With rev-vdW-DF2, we obtain for Mo(CH3C(O)CC(CH3)O)(acac) adsorbed on Mo(110) (acac: acetylacetonate) a shortest bond between an Mo atom of the adsorbate and an Mo atom of the surface of 2.45 Å, a minimum adsorbate–surface C–Mo distance of 2.26 Å, a minimum adsorbate–surface H–Mo distance of 2.11 Å, a minimum adsorbate–surface O–Mo distance of 2.12 Å, a C–H bond distance in the adsorbate of 1.14 Å and a longest C-C bond length in the adsorbate of 1.52 Å.